Calculated properties

Ta6W5Ge (Immm, no. 71) by r²SCAN → reflectance (450 nm) 53 %, reflectance (550 nm) 56 %, reflectance (633 nm) 59 %, reflectance (650 nm) 59 %
Ti6MoIr5 (Cmmm, no. 65) by r²SCAN → reflectance (450 nm) 57 %, reflectance (550 nm) 60 %, reflectance (633 nm) 57 %, reflectance (650 nm) 56 %
Nb3AuZn (P213) by r²SCAN → reflectance (450 nm) 59 %, reflectance (550 nm) 61 %, reflectance (633 nm) 63 %, reflectance (650 nm) 64 %
VCr4Mn5 (P4/mmm) by r²SCAN → reflectance (450 nm) 41 %, reflectance (550 nm) 40 %, reflectance (633 nm) 41 %, reflectance (650 nm) 42 %
Hf2PdZnGe2 (Pmc2_1, no. 26) by r²SCAN → reflectance (450 nm) 44 %, reflectance (550 nm) 50 %, reflectance (633 nm) 52 %, reflectance (650 nm) 52 %
TaZn8 (I4/mmm) by r²SCAN → reflectance (450 nm) 60 %, reflectance (550 nm) 59 %, reflectance (633 nm) 59 %, reflectance (650 nm) 60 %
Sr3PtIn3Ge2 (P-62m, no. 189) by r²SCAN → reflectance (450 nm) 46 %, reflectance (550 nm) 58 %, reflectance (633 nm) 61 %, reflectance (650 nm) 60 %
NbFe4Ni (F-43m) by r²SCAN → reflectance (450 nm) 54 %, reflectance (550 nm) 60 %, reflectance (633 nm) 62 %, reflectance (650 nm) 62 %